{"compound": "indium zinc oxide (amorphous, 1 In per 2 Zn)", "system": "Zn atom (bonded to 4 O; 2.34 Å from the defect) at an O vacancy (charge +2; the missing O was bonded to 1 In and 3 Zn; nearest metals Zn at 2.1 Å, Zn at 2.3 Å, In at 2.6 Å, Zn at 2.9 Å and Zn at 2.9 Å)", "method": "LAK on r²SCAN geometries", "remark": "such values missed their lab check; a learned potential made the glass", "quadrupole coupling C_Q of ⁶⁷Zn [MHz]": 21.0}
{"compound": "gallium zinc oxide (amorphous, 1 Ga per 5 Zn)", "system": "Zn atom (bonded to 5 O; 3.95 Å from the defect) at an O vacancy holding one H (charge -1; as H on metal; the missing O was bonded to 2 Ga and 1 Zn; nearest metals Ga at 1.6 Å, Zn at 2.0 Å, Ga at 2.9 Å, Zn at 3.0 Å and Zn at 3.3 Å)", "method": "HSE06 on r²SCAN geometries", "remark": "such values missed their lab check; a learned potential made the glass; metals trap two of the electrons, and in HSE06 such forms are almost never as stable as charge +1", "quadrupole coupling C_Q of ⁶⁷Zn [MHz]": 10.7}
{"compound": "indium zinc oxide (amorphous, 1 In per 5 Zn)", "system": "Zn atom (bonded to 4 O; 3.84 Å from the defect) at interstitial H (charge +1; as a hydroxyl; nearest metals Zn at 2.4 Å, Zn at 2.4 Å, Zn at 2.5 Å, Zn at 2.8 Å and Zn at 2.8 Å)", "method": "r²SCAN", "remark": "such values missed their lab check; a learned potential made the glass", "quadrupole coupling C_Q of ⁶⁷Zn [MHz]": -11.8, "field-gradient asymmetry η": 0.74}